Task: estimate the PET-MAD-S 1.6 (machine-learned potential) result for ordered Sn<sub>1.5</sub>Ge<sub>1.5</sub>C (R3m) (remark: doubtful: the cell and its end members may not have kept one structure).
Answer: energy of mixing from Sn3C5 and Sn3Ge5 in the P-43m structure 215.7 meV/atom